Compound & System & Method & Remark & net Mo growth per cycle at 100 °C [atoms/nm²] & net Mo growth per cycle at 200 °C [atoms/nm²] & net Mo growth per cycle at 400 °C [atoms/nm²] \\
\hline
thermal atomic layer deposition of Mo on Mo(110) using MoO₂F₂, CH₃CH₂I and H₂, pulsed in that order & doses: 10 Pa for 2 s then 100 Pa for 10 s then 100 Pa for 10 s, with 5 s purges & a mean-field microkinetic model on rev-vdW-DF2 (worse than guessing on published processes) & this model missed its lab check; saturation is unsure, as dense layers rebuild the surface; no growth of Mo; that may be false, as this functional puts deposition too far uphill & 0.00 & 0.00 & 0.00 \\